Simulation summary

* Fe3Ge [Pm-3m]: DFT (PBEsol) net magnetization 1.56 μ_B/atom; vs experiment: saturation moment per atom = 1.65 μB (cubic L1_2 (ε1), 0 K)
* ErCrCoSi2 [P4/nmm]: DFT (r2SCAN) (remark: 4f moments left out) net magnetization 0.00 μ_B/atom
* O5SiTe [No. 62]: r2SCAN+rVV10 net magnetization 0.00 μ_B/atom
* BiIr2O7 [P2/c]: r2SCAN+rVV10 (remark: the magnetic order is undecided) net magnetization 0.04 μ_B/atom
* AlAs3Mn3 [No. 63]: r2SCAN+rVV10 net magnetization 0.39 μ_B/atom
* S3Sn4Te [No. 221]: r2SCAN+rVV10 net magnetization 0.00 μ_B/atom
* AlAs3CdGe [No. 122]: r2SCAN+rVV10 net magnetization 0.00 μ_B/atom
* HfSe6SnW [No. 2]: r2SCAN+rVV10 net magnetization 0.00 μ_B/atom
* C3Hf2Mn4Zn3 [No. 63]: DFT (r2SCAN) net magnetization 0.00 μ_B/atom
* FMgPSr [No. 129]: r2SCAN+rVV10 net magnetization 0.00 μ_B/atom
* LiMg8N20Ta7Zn4 [No. 1]: DFT (r2SCAN) net magnetization 0.00 μ_B/atom
* CoGe2Pd5Si [No. 38]: DFT (r2SCAN) net magnetization 0.00 μ_B/atom
* BaS3Ti [No. 185]: r2SCANh net magnetization 0.00 μ_B/atom
* Mg3(PO4)2·8H2O [No. 12]: r2SCAN+rVV10 net magnetization 0.00 μ_B/atom
* Bi2FeTe5 [No. 164]: r2SCAN+rVV10 net magnetization 0.00 μ_B/atom
* Sc2ZrFe3Ge3 [Pnma]: DFT (r2SCAN) (remark: the magnetic order is undecided) net magnetization 0.80 μ_B/atom
* Fe2PdSb6 [P21212]: r2SCAN+rVV10 net magnetization 0.00 μ_B/atom
* BIBO (B3BiO6): DFT (r2SCAN) net magnetization 0.00 μ_B/atom
* Al4Mg2N8TiZr [No. 1]: DFT (r2SCAN) net magnetization 0.00 μ_B/atom
* AlCu4In3Se8 [No. 1]: DFT (r2SCAN) net magnetization 0.00 μ_B/atom
* Cu3NiO6 [No. 12]: hybrid DFT (HSE06) net magnetization 0.00 μ_B/atom
* AgF2MoO4P [No. 2]: r2SCAN+U net magnetization 0.00 μ_B/atom
* V2SiO6 [P21/m]: r2SCAN+U net magnetization 0.00 μ_B/atom
* C3NNb4 [No. 194]: DFT (r2SCAN) net magnetization 0.00 μ_B/atom
* CrMoO4 [No. 65]: r2SCAN+U net magnetization 0.67 μ_B/atom
* Al2Fe2GeMgO12V2 [No. 146]: r2SCAN+U net magnetization 0.30 μ_B/atom
* O4V3 [No. 43]: r2SCANh net magnetization 0.29 μ_B/atom
* Co3Si5 [P-6m2]: DFT (r2SCAN) net magnetization 0.00 μ_B/atom
* IrMn4Pd3 [No. 99]: DFT (r2SCAN) net magnetization 0.02 μ_B/atom
* NiGa [P213]: DFT (PBEsol) net magnetization 0.00 μ_B/atom
* B2Mn2Th [No. 139]: DFT (r2SCAN) net magnetization 0.00 μ_B/atom
* La2O7Re2 [No. 227]: DFT (r2SCAN) net magnetization 0.00 μ_B/atom